Calculated properties

Within hybrid DFT (HSE06), an Y3Pd3Ag2(10-11) slab (P6_3/mcm) (11.0 Å film) is found to have an average DOS within approximately ±0.2 eV of the Fermi level of 0.474 states/eV per atom.
Within DFT (LDA), a LiMgPdSn(110) slab (F-43m) (9.1 Å film) is found to have an average DOS within approximately ±0.2 eV of the Fermi level of 0.335 states/eV per atom.
Within hybrid DFT (HSE06), a RaPo3(100) slab (P4/mbm) (12.3 Å film) is found to have a ⟨d_NN⟩ of 3.305 Å, a distance between the top and bottom atomic planes of the slab of 11.88 Å and a closest atom–atom distance of 3.135 Å.
Fe2PtNi6 (C2/m) was studied in DFT (PBEsol), where its volume equals 11 A^3/atom.